| Compound | Space group | System | Functional | Remark | Surface formation energy [J m-2] |
|---|---|---|---|---|---|
| Y2Pt6Al | C2/m | (001) surface, 18.0 Å film | optB88-vdW | doubtful: it includes the strain energy of another functional's geometry | 1.08 |
| SrTiO3 | R-3 | (10-11) surface, film thickness 17.8 Å | r2SCAN+D3(BJ) | - | 0.97 |
| Ca2ZnNAs | P21/m | (100) surface, film thickness 12.7 Å | r²SCAN | - | 0.79 |
| Ir2Si | Pnma | (010) surface, 6.0 Å film | TM | doubtful: it includes the strain energy of another functional's geometry | 2.79 |
| FePdNi4 | C2/m | (110) surface, film thickness 12.8 Å | MACE-MPA-0 (machine-learned potential) | - | 2.32 |
| Rh2Pt | I4/mmm | (101) surface, film thickness 10.5 Å | LDA (VWN) | doubtful: it includes the strain energy of another functional's geometry | 2.74 |
| MgBe2N2 | P-3m1 | (10-11) surface, film thickness 11.4 Å | r²SCAN | - | 1.22 |
| Au3Sb2 | Ibam | (010) surface, film thickness 17.0 Å | r²SCAN | - | 0.44 |
| IrCo2Ag | R-3m | (11-20) surface, film thickness 5.3 Å | PET-OMat-S (machine-learned potential) | - | 1.80 |
| Nb2RuAl3 | P63/mmc | (10-10) surface, 8.9 Å film | MACE-MPA-0 (machine-learned potential) | - | 1.75 |
| IrCo | Pnma | (010) surface, film thickness 8.4 Å | HSE06 | doubtful: it includes the strain energy of another functional's geometry | 1.59 |
| W5RuIr4 | P4/mmm | (101) surface, film thickness 10.9 Å | r²SCAN | - | 3.45 |
| ZrMn2P2 | I4/mmm | (100) surface, film thickness 3.8 Å | MACE-MPA-0 (machine-learned potential) | - | 1.88 |
| ScZr4N4 | I4/m | (001) surface, film thickness 6.8 Å | HSE06 | doubtful: it includes the strain energy of another functional's geometry | 1.50 |
| Nb2CuSi2 | Immm | (100) surface, film thickness 3.7 Å | r²SCAN | - | 2.42 |
| LaPt3Sb | I4mm | (100) surface, film thickness 12.5 Å | GGA-PBEsol | - | 1.16 |